Calculated properties

With transition-state theory on RPBE with r2SCAN+rVV10's prefactor, we obtain for Cu/Cu(111), single adatom at a B-type step with alternating Cu and In edge atoms (remark: the same calculation in r2SCAN+rVV10 missed its lab check on barriers; the adatom is metastable, as it's lower once it enters or rearranges the surface; the added element's arrangement is assumed; the prefactor is assumed, and may be tenfold off; only a scale, as the barrier is under 3 kT) a Γ$_{ex}$ per path for step descent at 100 °C of 1.5e+11 s⁻¹, a Γ$_{ex}$ per path for step descent at 250 °C of 3.2e+11 s⁻¹ and a Γ$_{ex}$ per path for step descent at 400 °C of 4.8e+11 s⁻¹.